Simulation summary

DFT (r2SCAN) run on RbMg4Sb3 (R-3m, #166) finished: average volume per atom = 32 Å³/atom
SevenNet-0 (machine-learned potential) run on RuNi2Al2Ge (I4/mmm, #139) finished: average volume per atom = 13 Å³/atom
HSE03 run on In3Al2As4Sb (R3m, #160) finished: average volume per atom = 28 Å³/atom
DFT (r2SCAN) run on ZnAl2Se2S2 (P2, #3) finished: average volume per atom = 22 Å³/atom
DFT (r2SCAN) run on SrPd2Al3 (P6/mmm, #191) finished: average volume per atom = 19 Å³/atom
PET-OMat-S+D3(BJ) (machine-learned potential) run on Ga2TeS (P63mc, #186) finished: average volume per atom = 26 Å³/atom
DFT-LDA run on Au2GeSiS4 (Fmm2) finished: average volume per atom = 20 Å³/atom
r2SCAN+D3(BJ) run on CuAgAl2C2O2Cl8 (P1), -0.75% uniaxial strain along [010] finished: average volume per atom = 24 Å³/atom